DFT results

## MgCAg3 (space group Pm-3m)
RPBE results
energy of formation: 0.54 eV/atom

## Hf2NbC2N (space group I4mm)
PET-MAD-S 1.6 (machine-learned potential) results
energy of formation: -1.28 eV/atom

## InAl2BAs4 (space group R3m)
LDA results
energy of formation: -0.08 eV/atom

## CdNiSeTe (space group R3m)
PBE results
remark: doubtful: it includes the strain energy of another functional's geometry
energy of formation: -0.02 eV/atom

## Sr2CrV2O9 (space group Cc)
PBE+U results
energy of formation: -2.64 eV/atom

## ordered Ga0.375Al0.625As (space group P3m1), P3m1 ordering, 25% unlike pairs
PW91 results
remark: doubtful: it includes the strain energy of another functional's geometry
energy of formation: -0.46 eV/atom

## InHgB2C2 (space group P-3m1)
LDA results
remark: doubtful: it includes the strain energy of another functional's geometry
energy of formation: 0.47 eV/atom

## ordered InP0.8As0.2 (space group I-4)
PET-OMat-S+D3(BJ) (machine-learned potential) results
energy of formation: -0.18 eV/atom